Computed values

[HSE06] N vacancy with added H and F near the interface of Si3N4 on the polar faces of GaN, Si3N4/GaN interface #1 (Ga-polar, (0001)), 1.2 Å on the amorphous Si3N4 side (remark: one site in one model; a metastable level; this method missed its lab check): thermodynamic charge-state transition energy (0/-1) from the valence band top of GaN = 2.87 eV
[HISS] gallium vacancy near the interface of SiO2 with the two polar faces of GaN, 3.3 Å inside GaN from its Ga-polar (0001) interface with SiO2 (interface 1), bonded to 4 N (remark: one site in one model; the defect moves or rebonds away from this site; the same calculation in HSE06 missed its lab check): thermodynamic charge-state transition energy (+3/+2) from the valence band top of GaN = 1.08 eV, thermodynamic charge-state transition energy (+2/0) from the valence band top of GaN = 0.88 eV
[HSE06] interstitial H near the interface of HfO2 on GaN(0001), 2.4 Å into the GaN from interface 2, the N face, (000-1), of GaN against HfO2, bonded to 1 N at charge +1, bonded to 3 Ga at charge -1 (remark: one site in one model; a metastable level; this method missed its lab check): thermodynamic charge-state transition energy (0/-1) from the valence band top of GaN = 1.47 eV, depth of the (0/-1) level below the GaN conduction band minimum = 1.74 eV, E(0/-1) − EV, with EV of amorphous HfO2 = 2.13 eV, depth of the (0/-1) defect level below the conduction band edge of amorphous HfO2 = 3.43 eV
[r²SCAN] V_GaH_2 complex near the Al2O3/GaN(0001) interface, in the GaN, 0.8 Å away from interface 1 with Al2O3, gallium face (0001) (remark: one site in one model; a metastable level in HSE06; includes a wider rearrangement of the stack; a broken-symmetry spin state; the same calculation in HSE06 missed its lab check): thermodynamic charge-state transition energy (+2/+1) from the valence band top of GaN = 0.72 eV
[HISS] Al vacancy near the pseudomorphic Al0.25Ga0.75N/GaN(0001) interface, Ga-polar (0001) GaN/Al0.25Ga0.75N interface 1, 4.2 Å into the Al0.25Ga0.75N, site with 4 N bonds (remark: one site in one model; a metastable level in HSE06; a broken-symmetry spin state; the same calculation in HSE06 missed its lab check): thermodynamic charge-state transition energy (+1/0) from the valence band top of GaN = 1.48 eV
[TASK] V_Ga near the Al2SiO5/GaN(0001) interface, GaN (000-1) N-face against Al2SiO5, interface 2, 1.5 Å into GaN, site bonded to 4 N (remark: one site in one model; the defect moves or rebonds away from this site; the same calculation in HSE06 missed its lab check): thermodynamic charge-state transition energy (+2/+1) from the valence band top of GaN = 1.27 eV, thermodynamic charge-state transition energy (+1/-1) from the valence band top of GaN = 1.31 eV